Task: estimate the PET-MAD-S 1.6 (machine-learned potential) result for Nb4GaC3 (No. 194).
Answer: elastic modulus C44 133.0 GPa, Poisson's ratio (Voigt–Reuss–Hill average) 0.264, polycrystalline longitudinal elastic wave velocity vl 6.742 km/s, isotropic aggregate VS 3.818 km/s and elastic-constant Debye temperature TD 537.7 K

Task: estimate the MS-PBEl result for BaCeCo2O6 (No. 123) (remark: doubtful).
Answer: magnetization M 0.00 μB per atom

Q: What does HSE06 give for Ti5Al2C3 MAX phase ((11-20) plane strained biaxially by -2%)?
A: The computed electronic band gap is 0.00 eV.

Q: What does WC give for ZnSiN2 (zinc silicon nitride) (No. 166) (cell parameters taken from ZnCN2)?
A: The computed electronic band gap is 0.00 eV.